Simulation summary

Task: estimate the PBEsol on HSE06 geometries result for the O_i–O_i center in alpha-quartz SiO2 (charge -1, spin 1/2, about C1 symmetry, nucleus: Si with 5 O at 1.63 to 2.03 Å, 2.03 Å from the atom with the most spin).
Answer: integrated spin magnetization in the atom's Voronoi volume -0.001 electrons

Q: What does harmonic transition-state theory on rev-vdW-DF2 give for the reaction Ru(C6H6)(chd)* + O* → Ru(cyclo[CCHCHCHCHCH])(chd)* + OH* on Ru(0001) (chd: 1,3-cyclohexadiene) (remark: this method missed its lab check on barriers)?
A: The base-10 logarithm of the per-site forward rate constant in s⁻¹ at 200 °C and unit coverages is -1.4, the base-10 logarithm of the per-site forward rate constant in s⁻¹ at 300 °C and unit coverages is 1.1, the base-10 logarithm of the per-site forward rate constant in s⁻¹ at 400 °C and unit coverages is 2.8 and the log10 of the reverse rate constant in s⁻¹ at 300 °C, per site at unit coverages is -14.5.